- (111) slab in vacuum with 8 cation layers cleaved from bulk cubic ZrO$_2$ (space group P$\bar{4}$3m), pristine surface, fixed symmetry: one-shot HSE06 on r²SCAN+rVV10 orbitals and geometries (remark: not checked against measurements; keeps its phase only while its symmetry is held; the k-mesh can miss a band edge) bulk-based electron affinity of the surface with the higher vacuum level 2.52 eV, E$_{vac}$ − E$_{CBM}$(bulk) at the face with the lower vacuum level 2.44 eV
- vacuum-separated Hf$_{0.5}$Zr$_{0.5}$O$_2$ (011) slab containing 3 cation layers and constructed from the monoclinic structure (space group P21/c), alternately stacked hafnium and zirconium planes, uncoated: HSE06 on r²SCAN+rVV10 geometries (remark: not checked against measurements; the k-mesh can miss a band edge) bulk-based electron affinity of the surface with the higher vacuum level 2.56 eV, E$_{vac}$ − E$_{CBM}$(bulk) at the face with the lower vacuum level 1.76 eV
- unsupported (10$\bar{1}$0) nanosheet of 6 cation layers taken from the wurtzite polymorph of AlN (P6_3mc), uncapped, biaxial strain: -2%: one-shot HSE06 on r²SCAN+rVV10 orbitals and geometries (remark: not checked against measurements; the k-mesh can miss a band edge) average bulk-based EA of the two surfaces 0.98 eV
- vacuum-separated HfO$_2$ (111) slab containing 5 cation layers and constructed from the monoclinic structure (space group P21/c), 1 HCl(ads) per side per cell, cell area 49 Å²: r²SCAN+rVV10 (remark: not checked against measurements; sensitive to the arrangement of H; the k-mesh can miss a band edge) average bulk-based EA of the two surfaces 3.57 eV
- free-standing α-Ga$_2$O$_3$(11$\bar{2}$0) slab (corundum, R$\bar{3}$c) with 7 cation layers, hkl relative to a 5.0 Å × 5.0 Å × 13.4 Å cell, unpassivated: one-shot HSE06 on r²SCAN+rVV10 orbitals and geometries (remark: not checked against measurements; the k-mesh can miss a band edge) average bulk-based EA of the two surfaces 4.56 eV
- unsupported (10$\bar{1}$0) nanosheet of 5 cation layers taken from the wurtzite polymorph of ZnO (P6_3mc), clean surface: one-shot HSE06 on r²SCAN+rVV10 orbitals and geometries (remark: not checked against measurements; the k-mesh can miss a band edge) average bulk-based EA of the two surfaces 4.75 eV
- (001) slab in vacuum with 5 cation layers cleaved from bulk α-PbO$_2$-type GeO$_2$ (space group Pbcn), hkl relative to a 4.3 Å × 5.3 Å × 4.8 Å cell, unpassivated: one-shot HSE06 on r²SCAN+rVV10 orbitals and geometries (remark: not checked against measurements; the k-mesh can miss a band edge) average bulk-based EA of the two surfaces 5.96 eV
- free-standing (100) film of 6 cation layers cut from body-centred tetragonal (P42/mnm) GaN, hkl relative to a 5.5 Å × 5.5 Å × 3.2 Å cell, unpassivated: r²SCAN+rVV10 (remark: not checked against measurements; the k-mesh can miss a band edge) average bulk-based EA of the two surfaces 3.66 eV